Simulation summary

With PBEsol+SOC, we obtain for Ir4Al2InSn3 (Pm) (remark: doubtful: it includes the strain energy of another functional's geometry) an E_mix (ref. Ir4In3Sn3 and Ir4Al3Sn3, both P2/m) of -4.226 meV/atom.